First-principles data

bare α-Al2O3(0001), surface Al atom (bonded to 3 O, and to O of the adsorbate; 0.5 Å above the adsorbate-free surface's top heavy atom) beside intact adsorbed hexafluoroacetylacetone (enol), coverage 0.73 per nm² | r²SCAN+rVV10 (remark: at best metastable, as a reacted form is lower; a bond of the surface opens) | shortest bond length Al-O: 1.70 Å | longest bond length Al-O: 1.86 Å | bond length Al-O (to the adsorbate): 1.81 Å
Si2Cl6 adsorbed on Si(100)-(2×1), with one OH and one H on each dimer, and every OH on the same side of the row, coverage 0.85 per nm², intact | HSE06-D3//r²SCAN+rVV10 (remark: not checked against measurements) | adsorption energy (negative if bound): -0.73 eV
reaction cyclo[CH(SiH2)CHCHCHCH]* → (Cp)* + SiH2* on Si-terminated ZrSi2(021) (axes c < a < b) | optB88-vdW//rev-vdW-DF2 (remark: not checked against measurements) | reaction energy (each species adsorbed separately): -0.24 eV
Mo_3 on clean monoclinic HfO2(-111), no reaction with the surface | r²SCAN+rVV10 (remark: this method missed its lab check; a much lower form may have been missed; the flat form isn't level) | energy of the heaped or upright form less the flat-lying form: 1.45 eV
reaction RuCl2(CO)3(g) + 1/3 Al(CH3)3(g) → Ru(s) + 1/3 AlCl3(g) + CH3Cl(g) + 3 CO(g) | ωB97M-V with measured sublimation enthalpies (remark: this method missed its lab check) | reaction enthalpy at 298 K: -0.13 eV
Si2H6 adsorbed on bare NiAl(110), coverage 1.08 per nm², intact | RPBE (remark: partly dissociated, with a bond stretched by over 18%) | shortest bond from adsorbate Si to surface Ni: 2.32 Å
Sc-doped antipolar orthorhombic Pbca ZrO2 with 6.25% Sc on the cation sites and 1.56% charge-compensating O vacancies on the O sites, coherent with the (001) plane of the polar phase at -2% biaxial strain, in its own most stable orientation, one SQS supercell (Zr30Sc2O63) | r2SCAN (remark: not checked against measurements) | shortest edge of the pseudocubic cell: 4.969 Å | middle edge of the pseudocubic cell: 5.171 Å | longest edge of the pseudocubic cell: 5.273 Å
gas-phase dissociative ionization e⁻ + ScMe2(OH) → ScMe(OH) + CH3⁺ + 2 e⁻ | CCSD(T)//ωB97X-D3(BJ) (remark: not checked against measurements) | thermochemical threshold energy at 0 K: 12.84 eV
the Σ5 (210) twin boundary in B20 CoSi | PBEsol (remark: not checked against measurements) | grain boundary energy: 1.042 J/m²
an isolated pair of neutral N and Pb atoms, lowest electronic state found, positive if the Pb end is positive | scalar-relativistic r²SCAN | dipole moment (1.1 Å apart): -0.99 D | dipole moment (1.2 Å apart): 0.33 D | dipole moment (1.3 Å apart): 1.26 D | dipole moment (1.4 Å apart): 1.91 D | dipole moment (1.5 Å apart): 2.41 D | dipole moment (1.6 Å apart): 2.83 D
α-quartz SiO2 in P3_221, nearest-neighbor P_Si–B_Si pair, ground-state structure at each charge state q | r2SCAN (remark: the supercell may bias an open shell's anisotropy; not checked against measurements) | lowest principal value of the elastic dipole (positive if it expands the crystal) (charge +1, Fermi level at the valence band top): -7.7 eV | middle principal value of the elastic dipole (positive if it expands the crystal) (charge +1, Fermi level at the valence band top): -5.4 eV | highest principal value of the elastic dipole (positive if it expands the crystal) (charge +1, Fermi level at the valence band top): -3.4 eV
beta-Ga2O3 in C2/m, nearest-neighbor H_i–Sn_Ga pair, charge 0, at a 6-fold site of Ga, Cs symmetry, local vibrational mode: the 2nd highest of 3 | PBEsol at r²SCAN's lattice | harmonic wavenumber: 1431 cm-1
wurtzite Al0.75Sc0.25N with 8.33% Y on the cation sublattice, (0001) layer biaxially strained by -2%, one Al32Sc12Y4N48 quasirandom cell, no configurational averaging | r²SCAN+rVV10 | effective coordination number of Al: 4.0 | mean bond length of Al: 1.895 Å | effective coordination number of Y: 4.0 | mean bond length of Y: 2.186 Å | effective coordination number of Sc: 3.9 | mean bond length of Sc: 2.068 Å
gas-phase reaction Si(CH3)3(OC(CH3)(CHC(CH3)(O))) → Si(CH3)3(OH) + CH3C(O)CHCCH2 | optB88-vdW//PBE0-D3(BJ) (remark: not checked against measurements) | reaction enthalpy at 298 K: 122.5 kJ/mol
Pca2_1 HfO2 (001) slab in vacuum (6 cation layers), polar axis c, 1×2 cell, with 2 × (OH⁻ added on the positive face and H⁺ added on the negative face), doped with 1 La for Hf and 1 F for O per 52 Å² cell, dopants in the outermost cation layer at the polarization's negative face | PBEsol on r²SCAN+rVV10 geometries (remark: the same calculation in r2SCAN+rVV10 missed its lab check) | segregation energy from the film's middle (negative if favorable): -1.744 eV per La
hydrogenated amorphous silicon carbonitride (a-SiCN:H, 39 at.% H, Si36N22C28H54 cell), reaction Si-H + H2 → Si-H + H2 of one molecule with one Si-H bond, at a representative 1.5 Å Si–H bond, with the attacked Si coordinated by 1 H, 1 N and 2 C, and the leaving H by 1 Si | PBE0-D3(BJ) on r²SCAN+rVV10 geometries (remark: the same calculation in r2SCAN+rVV10 missed its lab check on reaction energies; the glass is a bond-switching model; an exchange, so it measures only a rearrangement of the glass) | reaction energy (from the free gas and the empty glass, with the by-product removed to the gas, negative if favourable): 0.00 eV
Ru(0001) (bare) versus SiOCH, represented by methylated amorphous SiO2 with 2.8 Si–CH3 and 1.4 OH per nm², initial uptake of tricarbonyl(trimethylenemethane)ruthenium after the inhibitor trimethylamine (100 Pa; a full layer wherever it stays), precursor pressure at the surface 10 Pa | transition-state theory on rev-vdW-DF2//r²SCAN+rVV10 (no better than guessing on published processes) (remark: this method missed its lab check on sticking probabilities; first steps on ideal surfaces, not a film's selectivity; one patch of a glass that a learned potential made; the limits are for a further step that takes 1 s or no time; the slab may have a lower form; this approach missed its lab check on selectivity; uptake on Ru(0001) is rough; uptake on SiOCH may be too low) | lower limit of log10 of the uptake rate on Ru(0001) over that on SiOCH (250 °C): -2.8 | lower limit of log10 of the uptake rate on Ru(0001) over that on SiOCH (350 °C): -2.4 | upper limit of log10 of the uptake rate on Ru(0001) over that on SiOCH (250 °C): -0.4 | upper limit of log10 of the uptake rate on Ru(0001) over that on SiOCH (350 °C): 1.7
the sublimation 1/2 Ga2(C7H13N2)2(Me)4(s) → GaC9H19N2(g) (C7H13N2 has SMILES CC(C)[N-]C1=NCCC1), molecular crystal, space group P21/c, 2 formula units per primitive cell, hypothetical packing copied from the Al analogue | rev-vdW-DF2 (remark: this method missed its lab check on differences between like compounds; this functional's sublimation energies depend on the pseudopotentials) | static sublimation energy (no vibrations): 118.0 kJ/mol | sublimation enthalpy at 298 K: 111.1 kJ/mol
Ag diffusion along the Σ5 (210)[001] symmetric tilt grain boundary in fcc Cu | RPBE (remark: the same calculation in r2SCAN missed its lab check) | segregation energy from its most stable site in bulk Cu (negative if bound): -0.49 eV
monoclinic (P21/c) ZrO2 with Ce on 3.12% of the cation sites, stress-free, one quasi-random Zr31CeO64 cell | LDA | shortest edge of the pseudocubic cell: 5.100 Å | middle edge of the pseudocubic cell: 5.192 Å | longest edge of the pseudocubic cell: 5.250 Å
SiI2N(CH3)2(ads) → SiIN(CH3)2(ads) + I(ads) on Si-terminated C54-phase TiSi2(111) | optB88-vdW//rev-vdW-DF2 (remark: not checked against measurements) | reaction energy (each species adsorbed separately): 0.00 eV
dissociation of adsorbed CH3OH into adsorbed CH3O and H on Ir(211) | r²SCAN+rVV10//rev-vdW-DF2 (remark: not checked against measurements) | reaction energy (each species adsorbed separately): -0.87 eV
aqueous complexation reaction [Ga(NH3)4(H2O)2]3+ + NH3 = [Ga(NH3)5(H2O)]3+ + H2O | LC-ωPBE-D3(BJ)/SMD//B3LYP-D4 with no outer waters (remark: the same calculation in ωB97M-V/SMD missed its lab check; the method's mean absolute error on like measurements is 8.8 log units) | log10 of the binding constant at 25 °C: 6.1
wurtzite Zn0.67Mg0.33O with 8.33% Sr on the cation sublattice, σ = 0, single SQS configuration, Zn28Mg16Sr4O48 | HSE06 (remark: this method missed its lab check) | computed band gap (counting any defect levels): 3.36 eV